Within ωB97M-V//ωB97X-D3(BJ), the gas-phase dissociation MnCp(CO)(NH3) → Mn(CO)(NH3) + Cp (remark: not checked against measurements; a ground state's spin is unsure; spin-contaminated) is found to have a bond dissociation energy at 0 K of 3.23 eV.